crystal	symmetry	case	functional	result
Sn2Pb2Se3S	I4/mmm, #139	under 0.5 GPa pressure	DFT (LDA)	average volume per atom 25.7 Å^3/atom
InBC	P-6m2, #187	-	DFT (PBE)	lowest optical phonon frequency at Γ (imaginary shown as negative) -114.2 cm-1